DFT results

[r²SCAN] Na2ZnO2 (space group P21/c): Na RMS displacement per axis at 298 K = 0.115 Å, Zn RMS displacement per axis at 298 K = 0.091 Å, O RMS displacement per axis at 298 K = 0.099 Å
[r2SCAN+rVV10 and r2SCAN] Sc1 Se3 Si1 (space group R3̄, rhombohedral): Fröhlich polaron constant α of conduction electrons = 1.03, Eb (electron polaron) = 36 meV, e⁻ polaron eff. mass = 1.3 m_0, Frohlich coupling strength for holes = 1.48, Eb (hole polaron) = 53 meV, m* (hole polaron) = 2.7 m_0
[r²SCAN] SrTb2O4 (space group Pnma), at 600 K: lattice thermal conductivity along the a axis within a single 100 nm grain = 1.4 W/m·K, phonon thermal conductivity in the b direction inside one 100 nm grain = 2.8 W/m·K, lattice thermal conductivity along the c axis within a single 100 nm grain = 1.3 W/m·K
[r2SCAN+rVV10] As1 Ba2 Sb1 Zn1 (space group P2₁/m, monoclinic): Ba RMS displacement per axis at 0 K = 0.043 Å, Zn RMS displacement per axis at 0 K = 0.050 Å, Sb RMS displacement per axis at 0 K = 0.043 Å, As RMS displacement per axis at 0 K = 0.046 Å